Computed values

Within GGA-PBEsol, monoclinic ZnPb5Se6 in C2/m, #12 (remark: doubtful) is found to have a direction-averaged optical dielectric constant of 20.32 and a static refractive index n(0) averaged over directions of 4.508.